Simulation summary

Within r2SCAN+rVV10, V2O5·3H2O in C2 is found to have an E_form of -1.67 eV atom⁻¹.